crystal & symmetry & system & method & remark & result & measured \\
\hline
monoclinic As₃N₅ & C2/c & - & GGA-PBEsol & - & calculated E_gap 1.66 eV & - \\
trigonal TiSnS₂Se₂ & P3̄m1 & - & v2-sregTM & doubtful: the gap is so narrow that the bands may be inverted & effective mass of electrons 0.94 m_e & - \\
trigonal Pu₂O₂S & P3̄m1 & +2.4% [0001] uniaxial strain & HSE12s & - & calculated E_gap 1.38 eV & - \\
cubic SnSe & F4̄3m & - & MACE-MPA-0 (machine-learned potential) & - & E_form -0.21 eV atom⁻¹ & SnSe (SOL-B): formation enthalpy -22.6 kcal/mol (298 K) \\
tetragonal TaCu₄Al₃ & P4/mmm & - & HSE & - & volume per atom 13.6 Å³/atom & - \\
FePTe & P21/c & - & r²SCAN & - & calculated E_gap 1.04 eV & - \\
tetragonal W₈Zn & I4/mmm & - & PET-OMat-S (machine-learned potential) & without LO-TO splitting & highest optical phonon frequency at Γ 200 cm-1 & - \\
NaCaIrH6 & I-4m2 & - & HSE & - & calculated E_gap 4.80 eV & - \\
rhombohedral Mn₅Al₂ & R3̄m & - & PBEsol+DMFT & - & highest long-lived on-site d-electron moment in the paramagnetic (PM) phase 2.022 Bohr magnetons; largest instantaneous d-shell moment m_inst 2.652 Bohr magnetons & - \\
TiSn3Se8 & - & sheet & HSE & - & electron affinity χ 5.69 eV & - \\
tetragonal AgZn₂AlTe₄ & I4̄2m & - & DFT-LDA & - & volume per atom 28.6 Å³/atom & - \\
orthorhombic Mg₄Sn₃ & Immm & +3.6% [100]/[010] shear strain & PET-OMAD-S (machine-learned potential) & - & ΔE vs. the undeformed cell 1.181 meV/atom; shearing stress 0.459 GPa & - \\
triclinic InCrBF₆ & P1 & two-up, one-down spin sequence & revPBE0 & - & net spin moment 0.15 μB/atom & - \\
IrPtNi3Al5 & P4mm & - & SevenNet-l3i5 (machine-learned potential) & - & elastic stiffness c44 50.90 GPa; polycrystalline Poisson's ratio ν (Hill average) 0.401; longitudinal sound speed in the polycrystalline material 4.924 km s⁻¹; polycrystalline transverse sound velocity 1.998 km s⁻¹; ΘD (elastic) 286.6 K & - \\
WPt2Ni2 & C2/m & - & DFT-LDA & - & DOS near EF (about ±0.2 eV) 0.791 states/eV per atom & - \\
rhombohedral NpCo₂ & R3̄m & - & GGA-PBEsol & - & D_calc 15.12 g/cm^3; nearest-neighbor distance averaged over all atoms 2.521 angstrom; a-axis lattice constant 4.824 angstrom; unit-cell edge length c 11.61 angstrom; mean distance between the cobalt site and the 6 closest atoms 2.398 angstrom & - \\
tetragonal LaAu₂Li₂ & I4/mmm & - & HSE & - & DOS near EF (about ±0.2 eV) 0.438 states/eV per atom & - \\
ZnWO4 & P1 & - & GGA-PBEsol & - & E_form -1.90 eV atom⁻¹ & ZnWO4 (sanmartinite, P2/c): formation enthalpy -294.6 kcal/mol (298 K) \\
cubic Sr₂CuSb & Fm3̄m & - & GGA-PBEsol & - & polycrystalline Poisson's ratio ν (Hill average) 0.243; longitudinal sound speed in the polycrystalline material 3.678 km s⁻¹; polycrystalline transverse sound velocity 2.144 km s⁻¹; ΘD (elastic) 231.4 K & - \\
cubic Ir₇Ni & Fm3̄m & - & DFT-LDA & doubtful: the smearing may have much effect on the result & net spin moment 0.13 μB/atom & - \\
BaCu2SnGe & I4mm & +2.4% biaxial strain in the (001) plane & HSE & - & DOS near EF (about ±0.2 eV) 0.357 states/eV per atom; ΔE vs. the undeformed cell 8.172 meV/atom; mean in-plane stress σ∥ (positive = tensile) 2.294 GPa & - \\
InTe & Fm-3m & +2.4% uniaxial strain along [111] & GGA-PBEsol & - & DOS near EF (about ±0.2 eV) 0.459 states/eV per atom; Fermi-surface average of vF 10.10 10⁵ m/s; ΔE vs. the undeformed cell 2.001 meV/atom; stress along the uniaxial loading direction (positive for tension) 1.016 GPa & - \\
tetragonal ordered CaSrSi₀.₅Ge₀.₅ & P4̄m2 & - & AK13 & - & direction-averaged optical dielectric constant 7.957; directionally averaged long-wavelength refractive index 2.821 & - \\
cubic CrRh₂Sn & Fm3̄m & - & GGA-PBEsol & - & net spin moment 0.97 μB/atom & - \\
tetragonal Fe₃B & I4̄2m & - & HSE & doubtful & volume per atom 10.3 Å³/atom & - \\
hexagonal RbIn₂TlSe₄ & P6̄m2 & - & HSE & - & calculated direct band gap 1.701 eV; mh* (harmonic average over directions) 0.738 m_e & - \\
Sb4S3 & R-3m & -0.5% biaxial strain in the (0001) plane & MS-B86bl & - & DOS near EF (about ±0.4 eV) 0.112 states/eV per atom & - \\
Pt5Cu & P4/mmm & - & PET-OMat-S (machine-learned potential) & - & E_form -0.05 eV atom⁻¹ & - \\
In2Ga2STe3 & P3m1 & - & r²SCAN & doubtful: it includes the strain energy of another functional's geometry & E_form -0.50 eV atom⁻¹ & - \\
Sn3Br2I4 & P-3m1 & - & SOGGA & - & direction-averaged optical dielectric constant 6.332; directionally averaged long-wavelength refractive index 2.516 & - \\
FeGaI6 & Cm & at 0.5 GPa & HSE06+D3 & - & longest Ga–neighbour distance in the first coordination sphere 2.662 angstrom; change in cell volume -8.772 % & - \\
orthorhombic ordered K₂CuAs₀.₅Sb₀.₅ & Amm2 & -2% [100] uniaxial strain & PET-OMAD-S (machine-learned potential) & - & volume per atom 29.1 Å³/atom & - \\